Calculations on URu₄B₄ (space group #142) with r2SCAN yield an electrons per atom (filled shells, B 2p) of 2.3 and a band centre from the Fermi level (filled shells, B 2p) of -4.76 eV.

With r2SCAN, we obtain for ScPtIn (space group #189) an electrons per atom (filled shells, Sc 3d) of 1.8, a band centre from the Fermi level (filled shells, Sc 3d) of -2.16 eV, an electrons per atom (filled shells, Pt 5d) of 9.0, a band centre from the Fermi level (filled shells, Pt 5d) of -3.46 eV, an electrons per atom (filled shells, In 5s) of 1.2 and a band centre from the Fermi level (filled shells, In 5s) of -6.09 eV.

Calculations on ThCr2Si2-type BaRu₂As₂ with r2SCAN yield an electrons per atom (filled shells, As 4p) of 3.7 and a band centre from the Fermi level (filled shells, As 4p) of -4.02 eV.

Calculations on Ba₃MgPa₂O₉ (space group #164) with r2SCAN yield an electrons per atom (filled shells, Ba 5p) of 5.9, a band centre from the valence band top (filled shells, Ba 5p) of -11.43 eV, an electrons per atom (filled shells, Pa 6d) of 1.8, a band centre from the valence band top (filled shells, Pa 6d) of -3.04 eV, an electrons per atom (filled shells, Pa 5f) of 1.6 and a band centre from the valence band top (filled shells, Pa 5f) of -1.78 eV.

With r2SCAN, we obtain for D022-MgAl₃ an electrons per atom (filled shells, Al 3p) of 2.3 and a band centre from the Fermi level (filled shells, Al 3p) of -3.82 eV.

Calculations on FeGe₂O₄ (space group #74) with r2SCAN+U yield an electrons per atom (filled shells, O 2p) of 5.0 and a band centre from the valence band top (filled shells, O 2p) of -5.22 eV.

Calculations on MnFe₁₄Ga (space group #65) with r2SCAN yield an electrons per atom (filled shells, Mn 3d) of 5.8, a band centre from the Fermi level (filled shells, Mn 3d) of -1.83 eV, an electrons per atom (filled shells, Fe 3d) of 6.8, a band centre from the Fermi level (filled shells, Fe 3d) of -2.33 eV, an electrons per atom (filled shells, Ga 4s) of 1.3 and a band centre from the Fermi level (filled shells, Ga 4s) of -7.60 eV.

With r2SCAN+U, we obtain for Co-1212 (Sr₂YCu₂CoO₇) an electrons per atom (filled shells, O 2p) of 5.2 and a band centre from the valence band top (filled shells, O 2p) of -3.15 eV.

With r2SCAN+rVV10, we obtain for C9H4N3OSTl (space group P21/c) an electrons per atom (filled shells, O 2p) of 4.4, a band centre from the valence band top (filled shells, O 2p) of -3.64 eV, an electrons per atom (filled shells, N 2p) of 3.3, a band centre from the valence band top (filled shells, N 2p) of -4.27 eV, an electrons per atom (filled shells, H 1s) of 0.7 and a band centre from the valence band top (filled shells, H 1s) of -6.18 eV.

Calculations on KPaNb₂O₈ (space group #164) with r2SCAN yield an electrons per atom (filled shells, K 3p) of 6.0, a band centre from the valence band top (filled shells, K 3p) of -11.07 eV, an electrons per atom (filled shells, Pa 6d) of 1.6, a band centre from the valence band top (filled shells, Pa 6d) of -2.85 eV, an electrons per atom (filled shells, Pa 5f) of 1.5 and a band centre from the valence band top (filled shells, Pa 5f) of -1.79 eV.

With r2SCAN, we obtain for Sc4Ta2C3S3 (space group C2/c) an electrons per atom (filled shells, Sc 3d) of 1.8, a band centre from the Fermi level (filled shells, Sc 3d) of -3.33 eV, an electrons per atom (filled shells, Ta 5d) of 3.8, a band centre from the Fermi level (filled shells, Ta 5d) of -3.77 eV, an electrons per atom (filled shells, C 2p) of 3.4 and a band centre from the Fermi level (filled shells, C 2p) of -3.26 eV.

Calculations on PtAuZn₂ (space group #65) with r2SCAN yield an electrons per atom (filled shells, Pt 5d) of 9.3, a band centre from the Fermi level (filled shells, Pt 5d) of -3.62 eV, an electrons per atom (filled shells, Au 5d) of 9.7, a band centre from the Fermi level (filled shells, Au 5d) of -5.49 eV, an electrons per atom (filled shells, Zn 3d) of 10 and a band centre from the Fermi level (filled shells, Zn 3d) of -7.86 eV.

With r2SCAN, we obtain for V₁₂Ge₃P (space group #47) an electrons per atom (filled shells, P 3p) of 3.8 and a band centre from the Fermi level (filled shells, P 3p) of -4.86 eV.

With r2SCAN, we obtain for Rh₄Zn₂GaSi (space group #123) an electrons per atom (filled shells, Ga 4p) of 2.4, a band centre from the Fermi level (filled shells, Ga 4p) of -4.42 eV, an electrons per atom (filled shells, Si 3p) of 2.8 and a band centre from the Fermi level (filled shells, Si 3p) of -5.01 eV.

Calculations on ScAu₈Al₂ (space group #12) with r2SCAN yield an electrons per atom (filled shells, Sc 3d) of 1.9, a band centre from the Fermi level (filled shells, Sc 3d) of -3.18 eV, an electrons per atom (filled shells, Au 5d) of 9.7, a band centre from the Fermi level (filled shells, Au 5d) of -5.30 eV, an electrons per atom (filled shells, Al 3p) of 2.5 and a band centre from the Fermi level (filled shells, Al 3p) of -4.82 eV.

With r2SCAN, we obtain for Bi₃ZrNbO₉ (space group #4) an electrons per atom (filled shells, Bi 6s) of 1.8, a band centre from the valence band top (filled shells, Bi 6s) of -7.93 eV, an electrons per atom (filled shells, Bi 6p) of 1.3, a band centre from the valence band top (filled shells, Bi 6p) of -3.41 eV, an electrons per atom (filled shells, Zr 4d) of 1.8 and a band centre from the valence band top (filled shells, Zr 4d) of -3.21 eV.

Calculations on Ca₂Ni₁₂As₇ (space group #174) with r2SCAN yield an electrons per atom (filled shells, Ni 3d) of 8.9, a band centre from the Fermi level (filled shells, Ni 3d) of -2.14 eV, an electrons per atom (filled shells, As 4s) of 1.7, a band centre from the Fermi level (filled shells, As 4s) of -12.49 eV, an electrons per atom (filled shells, As 4p) of 4.0 and a band centre from the Fermi level (filled shells, As 4p) of -4.89 eV.

With r2SCAN, we obtain for La3Ni2Ge7 (space group Cmmm) an electrons per atom (filled shells, Ge 4s) of 1.4, a band centre from the Fermi level (filled shells, Ge 4s) of -8.40 eV, an electrons per atom (filled shells, Ge 4p) of 2.7 and a band centre from the Fermi level (filled shells, Ge 4p) of -2.90 eV.

With r2SCAN, we obtain for Am₂O₂I (space group #12) an electrons per atom (filled shells, Am 6d) of 1.2, a band centre from the Fermi level (filled shells, Am 6d) of -4.77 eV, an electrons per atom (filled shells, Am 5f) of 6.6, a band centre from the Fermi level (filled shells, Am 5f) of -0.68 eV, an electrons per atom (filled shells, O 2p) of 4.7 and a band centre from the Fermi level (filled shells, O 2p) of -4.64 eV.

With r2SCAN, we obtain for ZrCu₂Zn₁₀ (space group #69) an electrons per atom (filled shells, Zr 4d) of 3.8, a band centre from the Fermi level (filled shells, Zr 4d) of -1.81 eV, an electrons per atom (filled shells, Cu 3d) of 9.8, a band centre from the Fermi level (filled shells, Cu 3d) of -3.39 eV, an electrons per atom (filled shells, Zn 3d) of 10 and a band centre from the Fermi level (filled shells, Zn 3d) of -7.69 eV.

Calculations on YZnB₅O₁₀ (space group #14) with r2SCAN yield an electrons per atom (filled shells, O 2p) of 4.9 and a band centre from the valence band top (filled shells, O 2p) of -3.11 eV.

Calculations on Rb₄Bi₃SbSe₈ (space group #166) with r2SCAN+rVV10 yield an electrons per atom (filled shells, Rb 4p) of 6.0, a band centre from the valence band top (filled shells, Rb 4p) of -10.92 eV, an electrons per atom (filled shells, Bi 6s) of 2.0, a band centre from the valence band top (filled shells, Bi 6s) of -10.00 eV, an electrons per atom (filled shells, Bi 6p) of 2.3 and an electrons per atom (filled shells, Sb 5s) of 2.0.

Calculations on MnPd₇As₂ (space group #139) with r2SCAN yield an electrons per atom (filled shells, As 4p) of 3.5 and a band centre from the Fermi level (filled shells, As 4p) of -5.02 eV.

With r2SCAN, we obtain for SrPtZnSi2 (space group I-4m2) an electrons per atom (filled shells, Pt 5d) of 9.1, a band centre from the Fermi level (filled shells, Pt 5d) of -3.74 eV, an electrons per atom (filled shells, Zn 3d) of 9.9, a band centre from the Fermi level (filled shells, Zn 3d) of -7.71 eV, an electrons per atom (filled shells, Si 3p) of 3.4 and a band centre from the Fermi level (filled shells, Si 3p) of -3.31 eV.